First-principles data

Q: What does r2SCAN-D4//PBE0-D3(BJ) give for the gas-phase reaction Ca(OtBu)2 → Ca(OtBu) + OtBu (remark: not checked against measurements)?
A: The bond dissociation energy at 298 K (as an enthalpy) is 387.3 kJ mol⁻¹.